Simulation summary

Q: What does DFT-r2SCAN give for V2AuGe (P1)?
A: The maximum local magnetic moment is 1.65 Bohr magnetons, the saturation magnetic polarisation Js is 0.00 T and the unsigned degree of spin polarisation at EF is 3 %.